Computed values

compound, case, theory, remark, result
"bare α-quartz SiO2(0001), closed by siloxane bridges", "reaction AlMe3 → AlMe2* + Me* (dissociative adsorption), 1.44 nm² cell", r2SCAN+rVV10, this method missed its lab check on barriers; may be largely strain, activation barrier (from the adsorbed state) 2.11 eV; transition-state energy (relative to the separated reactants) 1.54 eV; overall barrier (largest rise from any state to a later one) 2.11 eV
"Ge(100)-(2×1), with one H on each dimer atom", "etch step (*Ge)2(*GeH)GeH + H2O(g) → (*Ge)2GeH(OH) + *GeH2 (H2O breaking the Ge-Ge dimer bond), 1.28 nm² cell", r2SCAN+rVV10, this method missed its lab check on barriers, activation barrier (from the adsorbed state) 1.37 eV; overall barrier (largest rise from any state to a later one) 1.37 eV